Computed values

* H/Ru(0001) (1 ML, fcc hollow), surface Ru atom (bonded to 3 H and 9 Ru, and to Ga of the adsorbate; 0.1 Å above the adsorbate-free surface's top heavy atom) beside intact adsorbed GaCl3, surface concentration Γ = 0.99 nm⁻²: RPBE ΔSCF on r2SCAN+rVV10 geometries (remark: its lab check passed, but had no case like this) Ru 3d5/2 core-level binding energy relative to E_F (calibrated against one experimental peak) 279.78 eV, Ru 3d5/2 core-level shift with respect to the substrate line -0.22 eV